compound & symmetry & functional & result \\
\hline
K1 Mn1 O8 Tc2 & P$\bar{3}$m1 & DFT (r2SCAN) & manganese 3d density of states at the Fermi energy per eV per manganese atom 0.33; technetium 4d density of states at the Fermi energy per eV per technetium atom 1.21; oxygen 2p density of states at the Fermi energy per eV per oxygen atom 0.26 \\
Pt1 Si1 Y2 & Amm2 & DFT (r2SCAN) & yttrium 4d density of states at the Fermi energy per eV per yttrium atom 0.52; platinum 5d density of states at the Fermi energy per eV per platinum atom 0.19; silicon 3p density of states at the Fermi energy per eV per silicon atom 0.52 \\
Cu1 Ge2 Nd1 & Cmcm & DFT (r2SCAN) & neodymium 5d density of states at the Fermi energy per eV per neodymium atom 0.33; copper 3d density of states at the Fermi energy per eV per copper atom 0.057; germanium 4s density of states at the Fermi energy per eV per germanium atom 0.044; germanium 4p density of states at the Fermi energy per eV per germanium atom 0.15 \\
Al4 Ba2 Cu1 Pt1 & Amm2 & DFT (r2SCAN) & barium 5d density of states at the Fermi energy per eV per barium atom 0.66; platinum 5d density of states at the Fermi energy per eV per platinum atom 0.22; copper 3d density of states at the Fermi energy per eV per copper atom 0.088; aluminum 3p density of states at the Fermi energy per eV per aluminum atom 0.46 \\
Rh5 Ru1 V6 & P2/m & DFT (r2SCAN) & vanadium 3d density of states at the Fermi energy per eV per vanadium atom 0.79; ruthenium 4d density of states at the Fermi energy per eV per ruthenium atom 0.36; rhodium 4d density of states at the Fermi energy per eV per rhodium atom 0.33 \\
Ba8 Pd1 Pt4 & Cm & DFT (r2SCAN) & barium 5d density of states at the Fermi energy per eV per barium atom 0.54; palladium 4d density of states at the Fermi energy per eV per palladium atom 0.059; platinum 5d density of states at the Fermi energy per eV per platinum atom 0.068 \\
Ca3 Mg1 Pd3 & Cmcm & DFT (r2SCAN) & calcium 3d density of states at the Fermi energy per eV per calcium atom 0.30; palladium 4d density of states at the Fermi energy per eV per palladium atom 0.11 \\
Sb2 Ti8 W1 & Immm & DFT (r2SCAN) & titanium 3d density of states at the Fermi energy per eV per titanium atom 0.73; tungsten 5d density of states at the Fermi energy per eV per tungsten atom 0.24; antimony 5s density of states at the Fermi energy per eV per antimony atom 0.008; antimony 5p density of states at the Fermi energy per eV per antimony atom 0.059 \\
Ge1 In3 O6 & Cmc2$_{1}$ & DFT (r2SCAN) & indium 5s density of states at the Fermi energy per eV per indium atom 0.10; indium 5p density of states at the Fermi energy per eV per indium atom 0.054; germanium 4s density of states at the Fermi energy per eV per germanium atom 0.038; germanium 4p density of states at the Fermi energy per eV per germanium atom 0.025; oxygen 2p density of states at the Fermi energy per eV per oxygen atom 0.049 \\
KZr2F8 & C2/m & DFT (r2SCAN) & zirconium 4d density of states at the Fermi energy per eV per zirconium atom 1.23; fluorine 2p density of states at the Fermi energy per eV per fluorine atom 0.036 \\
La2NiAg3 & Pmm2 & DFT (r2SCAN) & lanthanum 5d density of states at the Fermi energy per eV per lanthanum atom 1.21; lanthanum 4f density of states at the Fermi energy per eV per lanthanum atom 0.12; nickel 3d density of states at the Fermi energy per eV per nickel atom 0.43; silver 4d density of states at the Fermi energy per eV per silver atom 0.044 \\
C1 Mn2 P1 Sc1 & Cmcm & DFT (r2SCAN) & scandium 3d density of states at the Fermi energy per eV per scandium atom 0.17; manganese 3d density of states at the Fermi energy per eV per manganese atom 0.44; carbon 2p density of states at the Fermi energy per eV per carbon atom 0.034; phosphorus 3p density of states at the Fermi energy per eV per phosphorus atom 0.034 \\
Cr1 Mn1 Si2 Y1 & I$\bar{4}$m2 & DFT (r2SCAN) & yttrium 4d density of states at the Fermi energy per eV per yttrium atom 0.24; chromium 3d density of states at the Fermi energy per eV per chromium atom 0.65; manganese 3d density of states at the Fermi energy per eV per manganese atom 0.31; silicon 3p density of states at the Fermi energy per eV per silicon atom 0.15 \\
Rh5 Sb1 Sc2 & Pbam & DFT (r2SCAN) & scandium 3d density of states at the Fermi energy per eV per scandium atom 0.16; rhodium 4d density of states at the Fermi energy per eV per rhodium atom 0.65; antimony 5s density of states at the Fermi energy per eV per antimony atom 0.015; antimony 5p density of states at the Fermi energy per eV per antimony atom 0.18 \\
Ag2 Ru1 Sc8 & C2/m & DFT (r2SCAN) & scandium 3d density of states at the Fermi energy per eV per scandium atom 0.37; ruthenium 4d density of states at the Fermi energy per eV per ruthenium atom 0.081; silver 4d density of states at the Fermi energy per eV per silver atom 0.027 \\
Au4GaSb & P-1 & DFT (r2SCAN) & gold 5d density of states at the Fermi energy per eV per gold atom 0.097; gallium 4s density of states at the Fermi energy per eV per gallium atom 0.13; gallium 4p density of states at the Fermi energy per eV per gallium atom 0.34; antimony 5s density of states at the Fermi energy per eV per antimony atom 0.050; antimony 5p density of states at the Fermi energy per eV per antimony atom 0.54 \\
As3 S1 Sc8 Se4 & R$\bar{3}$m & DFT (r2SCAN) & scandium 3d density of states at the Fermi energy per eV per scandium atom 0.76; arsenic 4s density of states at the Fermi energy per eV per arsenic atom 0.004; arsenic 4p density of states at the Fermi energy per eV per arsenic atom 0.059; selenium 4p density of states at the Fermi energy per eV per selenium atom 0.068; sulfur 3p density of states at the Fermi energy per eV per sulfur atom 0.035 \\
Al10 Rh2 Y1 & Cmcm & DFT (r2SCAN) & yttrium 4d density of states at the Fermi energy per eV per yttrium atom 0.68; rhodium 4d density of states at the Fermi energy per eV per rhodium atom 0.24; aluminum 3p density of states at the Fermi energy per eV per aluminum atom 0.18 \\
SrMnRuP2 & I-4m2 & DFT (r2SCAN) & strontium 4d density of states at the Fermi energy per eV per strontium atom 0.22; manganese 3d density of states at the Fermi energy per eV per manganese atom 0.59; ruthenium 4d density of states at the Fermi energy per eV per ruthenium atom 0.76; phosphorus 3p density of states at the Fermi energy per eV per phosphorus atom 0.26 \\
Ir4 La7 Pd1 & Cm & DFT (r2SCAN) & lanthanum 5d density of states at the Fermi energy per eV per lanthanum atom 0.67; lanthanum 4f density of states at the Fermi energy per eV per lanthanum atom 0.063; iridium 5d density of states at the Fermi energy per eV per iridium atom 0.14; palladium 4d density of states at the Fermi energy per eV per palladium atom 0.050 \\
Ba1 Mg4 Zn2 & Cmmm & DFT (r2SCAN) & barium 5d density of states at the Fermi energy per eV per barium atom 1.19; zinc 3d density of states at the Fermi energy per eV per zinc atom 0.006 \\
Co2 Fe1 Sc1 & R$\bar{3}$m & DFT (r2SCAN) & scandium 3d density of states at the Fermi energy per eV per scandium atom 0.40; iron 3d density of states at the Fermi energy per eV per iron atom 0.37; cobalt 3d density of states at the Fermi energy per eV per cobalt atom 0.73 \\
Cu3 La1 Ni4 O12 & Im$\bar{3}$ & r2SCAN+U & lanthanum 5d density of states at the Fermi energy per eV per lanthanum atom 0.014; lanthanum 4f density of states at the Fermi energy per eV per lanthanum atom 0.006; copper 3d density of states at the Fermi energy per eV per copper atom 0.068; nickel 3d density of states at the Fermi energy per eV per nickel atom 0.21; oxygen 2p density of states at the Fermi energy per eV per oxygen atom 0.19 \\
Al2 Cu1 Mo1 & Cmmm & DFT (r2SCAN) & molybdenum 4d density of states at the Fermi energy per eV per molybdenum atom 0.90; copper 3d density of states at the Fermi energy per eV per copper atom 0.048; aluminum 3p density of states at the Fermi energy per eV per aluminum atom 0.15 \\